Computed values

An In atom (bonded to 6 O; 3.83 Å from the defect) at an O vacancy (charge 0; the missing O was bonded to 2 In and 2 Zn; nearest metals In at 1.6 Å, In at 1.9 Å, Zn at 2.4 Å, Zn at 3.1 Å and Ga at 3.6 Å) in amorphous InGaZnO4 with a low mass density of 5.53 g cm⁻³ was studied in HSE06 on r2SCAN geometries (remark: such values missed their lab check, which had only other elements; a learned potential made the glass; the sign means little, as η is near 1), where its ¹¹⁵In nuclear quadrupole coupling constant (C_Q) equals 118 MHz. Within HSE06 on r2SCAN geometries, an In atom (bonded to 6 O; 2.58 Å from the defect) at interstitial H (charge +1; as a hydroxyl; nearest metals Zn at 2.3 Å, In at 2.6 Å, In at 2.6 Å, Zn at 2.6 Å and In at 3.0 Å) in amorphous phase of In-Ga-Zn-O with 4:2:3 cation stoichiometry (remark: such values missed their lab check, which had only other elements; a learned potential made the glass; the structure isn't a minimum in HSE06; includes a lasting rearrangement of the glass) is found to have a ¹¹⁵In nuclear quadrupole coupling constant (C_Q) of 170 MHz. An In atom (bonded to 6 O; 3.91 Å from the defect) at an O vacancy (charge 0; the missing O was bonded to 2 In and 1 Zn; nearest metals In at 1.4 Å, In at 2.1 Å, Zn at 2.2 Å, In at 3.2 Å and Zn at 3.3 Å) in amorphous phase of In-Ga-Zn-O with 5:1:3 cation stoichiometry was studied in HSE06 on r2SCAN geometries (remark: such values missed their lab check, which had only other elements; a learned potential made the glass), where its ¹¹⁵In nuclear quadrupole coupling constant (C_Q) equals 193 MHz. Within HSE06 on r2SCAN geometries, an In atom (bonded to 6 O at 2.08 to 2.56 Å) in amorphous In-Ga-Zn oxide (In:Ga:Zn = 3:1:2) (defect-free, quenched sample 4) (remark: such values missed their lab check, which had only other elements; a learned potential made the glass) is found to have a ¹¹⁵In nuclear quadrupole coupling constant (C_Q) of -209 MHz.